Calculations on N_{O} (site 3 of 3) in niobia in Pbam, orthorhombic (1 out of 20) with PBEsol yield an energy of substitution of 5.0 eV.
Calculations on Al_{Si} (site 1 of 3) in CGe4Si3 in R3m, rhombohedral (1 out of 12) with PBEsol yield an energy of substitution of -1.2 eV.
Calculations on Se_{P} in AlB3P2Sb2 in Cmm2, orthorhombic (1 out of 8) with MACE-MPA-0 (machine-learned potential) (remark: doubtful: it relaxed to a cell whose proportions differ from the given one's by over 8%) yield an energy of substitution of 0.7 eV.
Calculations on Te_{Se} in chalcopyrite copper aluminum selenide (1 out of 16) with LDA (remark: doubtful: it includes the strain energy of another functional's geometry) yield an energy of substitution of 0.8 eV.